- ordered Zn0.75Cd0.25Se in Amm2: vdW-DF-cx alloy formation enthalpy from the P42/mnm parent compounds ZnSe and CdSe 9.791 meV/atom